Simulation summary

## zirconium niobium carbide ZrNb3C3 in R3m, rhombohedral
DFT-HSE06 results
density of states within about 0.4 eV of the Fermi level: 0.454 states/eV per atom

## ordered AlAs0.5Sb0.5 in P3m1, trigonal
HSE12 results
computed band gap: 1.38 eV

## Ta4Co3Ru5Al4 intermetallic in P-43m, cubic
PBEsol+DMFT results
largest lasting moment of a d shell in the paramagnet: 0.549 μB
largest instantaneous moment of a d shell: 1.482 μB
mass enhancement of the quasiparticles: 1.711

## Mg5Zn intermetallic in P4/mmm, tetragonal, (110) face, 8.9 Å film
DFT (LDA) results
remark: doubtful: it includes the strain energy of another functional's geometry
surface energy: 0.82 J/m2

## SrRuCoAs2 in I-4m2
DFT-PBEsol results
density of states within about 0.4 eV of the Fermi level: 0.473 states/eV per atom

## palladium telluride PdTe4 in Pmna, orthorhombic, P at the Te position (4-fold site), 1 in 32
r2SCAN+D3(BJ) results
density of states within about 0.4 eV of the Fermi level: 0.477 states/eV per atom

## RhSn4 intermetallic in I41/acd, tetragonal, (001) face, 17.4 Å film
vdW-DF3-opt2 results
remark: doubtful: it includes the strain energy of another functional's geometry
surface energy: 0.66 J/m2

## CoO7P2 in C2, monoclinic, S at the O position (site 1 of 4), 1 in 21
DFT-r2SCAN results
lattice constant a: 6.719 Å
lattice constant b: 7.865 Å
lattice constant c: 4.525 Å
mean distance from the doped site to its 2 nearest neighbours: 2.128 Å
change in volume per atom: 3.826 %

## cobalt nickel arsenide CoNiAs in F-43m, cubic, Cu at the Co position, 1 in 8
DFT-r2SCAN results
remark: doubtful
substitution energy: -0.04 eV

## La2MnReIn10 in I4/mmm
DFT-r2SCAN results
density of states within about 0.4 eV of the Fermi level: 0.516 states/eV per atom
spin polarisation near the Fermi level: -24.62 %
largest spin moment on one atom: 3.462 μB

## Ag2SiTe3 in Cmc21, orthorhombic
SevenNet-0 (machine-learned potential) results
bulk modulus: 37 GPa

## tantalum niobium vanadium carbide TaNbVC2 in R3m, rhombohedral, Si at the C position (next to 3 Ta and 3 V), 1 in 14
DFT-HSE06 results
substitution energy: 2.96 eV

## cadmium zinc telluride CdZn5Te6 in Cm, monoclinic
SevenNet-l3i5+D3(BJ) (machine-learned potential) results
volume: 29.4 Å³/atom

## Nb2CoAl3 intermetallic, slab cut parallel to the (10-10) plane, about 13 Å thick (on the ordered crystal's own axes)
DFT-PBEsol results
work function: 4.02 eV

## Mn2NiAl3 intermetallic in P4/mmm, tetragonal, (110) face, 7.8 Å film
DFT-HSE06 results
computed band gap: 0.00 eV

## L12 Pt3Sn
vdW-DF2 results
density of states within about 0.4 eV of the Fermi level: 0.404 states/eV per atom

## AsHSr in R3m, rhombohedral, neutral O interstitial defect, 48-atom cell, from the pure elements
r2SCAN+D3(BJ)-ATM results
formation energy: -2.28 eV

## ordered Cd0.4Hg0.4Zn0.2S(010) in Cm, monoclinic, 8.1 Å film
DFT-PBEsol results
ionization potential: 5.82 eV

## tantalum vanadium silicide TaVSi in P-62m, hexagonal
DFT-HSE06 results
formation energy: -0.76 eV/atom

## sodium chromium selenide NaCrSe2 in P-3m1, trigonal, neutral Se-site vacancy, 36-atom cell, from the pure elements
DFT-r2SCAN results
formation energy: 3.06 eV

## Y2FeGa6 intermetallic, slab cut parallel to the (111) plane, about 15 Å thick (on the ordered crystal's own axes), with Al for the outermost Ga
DFT-HSE06 results
remark: doubtful
work function: 4.38 eV

## HfTa4Nb5 intermetallic in P4/mmm, tetragonal
DFT-PBEsol results
lowest optical phonon at the zone centre (negative if imaginary): 33.07 cm⁻¹

## cadmium indium oxide Cd3In2O6 in R3m, rhombohedral, P at the O position (site 3 of 6), 16.7% P
DFT-r2SCAN results
computed gap between filled and empty levels: 0.000 eV

## Fe3Al intermetallic in P63/mmc, hexagonal, (10-10) face, 8.8 Å film
DFT-PBEsol results
surface energy: 2.22 J/m2